| Crystal | Case | Functional | Remark | Result |
|---|---|---|---|---|
| V_O + 2H defect close to the Si₄O₅N₂/Si(001) interface | depth in a-Si₄O₅N₂ = 0.6 Å, relative to interface 1 | HISS | one site in one model; not checked against measurements | binding energy (positive if bound) relative to 2 free H atoms (charge +2 before and after) 4.82 eV; binding energy (positive if bound) relative to 2 free H atoms (charge +1 before and after) 5.01 eV; binding energy (positive if bound) relative to 2 free H atoms (charge 0 before and after) 6.64 eV; binding energy (positive if bound) relative to 2 free H atoms (Fermi level at the VBM of Si) 6.64 eV; binding energy (positive if bound) relative to 2 free H atoms (Fermi level at mid-gap of Si) 6.64 eV; binding energy (positive if bound) relative to 2 free H atoms (Fermi level at the CBM of Si) 6.64 eV |
| V_O–2H complex near the Al₂O₃/Al₀.₂₅Ga₀.₇₅N(0001) interface | Al₂O₃/Al₀.₂₅Ga₀.₇₅N interface #1 (Ga-polar, (0001)), 0.8 Å on the amorphous Al₂O₃ side | HSE06 | one site in one model; a nearby site is lower; a lower state of another sort isn't counted; a lower structure may be missing; the passivant doesn't stay bonded at the defect; includes a wider rearrangement of the stack; its depth differs with its charge; not checked against measurements | binding energy (positive if bound) relative to 2 free H atoms (Fermi level at the VBM of Al0.25Ga0.75N) 8.21 eV |
| V_O–2H complex near the interface of m-HfO₂(001) on a-SiO₂ | 1.5 Å from interface 1, on the monoclinic HfO₂ side | r2SCAN | one site in one model; a lower state of another sort isn't counted; not checked against measurements | binding energy (positive if bound) relative to 2 free H atoms (charge +2 before and after) 6.22 eV; binding energy (positive if bound) relative to 2 free H atoms (Fermi level at mid-gap of monoclinic HfO2) 6.22 eV |